Calculated properties

Nb2IrZn (space group Pmmm) was studied in r2SCAN, where its formation energy equals -0.37 eV per atom. Within r2SCAN, Zn2Ga4Sn (space group C2/m) is found to have a formation energy of 0.13 eV per atom. Within r²SCAN+U, Li2NiSn3O8 (space group R-3m) is found to have a formation energy of -1.93 eV per atom. Ba2Pt6InAl (space group R-3m) was studied in r2SCAN, where its formation energy equals -0.79 eV per atom. Within r2SCAN, Ag3RuI2F6 (space group C2/m) is found to have a formation energy of -1.34 eV per atom. Within r²SCAN+U, NaSrNpCl6 (space group P-31c) is found to have a formation energy of -2.43 eV per atom. Within r²SCAN+rVV10, Rb2Bi2NpS6 (space group C2/m) is found to have a formation energy of -1.20 eV per atom. Mg3Au2 (space group I4/mmm) was studied in r2SCAN, where its formation energy equals -0.51 eV per atom. Within r2SCAN, YRhH6 (space group R-3m) is found to have a formation energy of -0.46 eV per atom. Zn2HfF8 (space group C2/m) was studied in r2SCAN, where its formation energy equals -3.20 eV per atom. Within r2SCAN, V3Ru3Ir2 (space group Pmmm) is found to have a formation energy of -0.33 eV per atom. Within r2SCAN, Ba2Mg4In3Ga (space group P-4m2) is found to have a formation energy of -0.35 eV per atom. ScAg3Al2 (space group P63/mmc) was studied in r2SCAN, where its formation energy equals -0.20 eV per atom. Na2PaUS6 (space group P21/c) was studied in r2SCAN, where its formation energy equals -1.62 eV per atom. La3Ni4Si2 (space group C2/m) was studied in r2SCAN, where its formation energy equals -0.58 eV per atom. Within r2SCAN, Na3BaSi3 (space group P63/m) is found to have a formation energy of -0.21 eV per atom.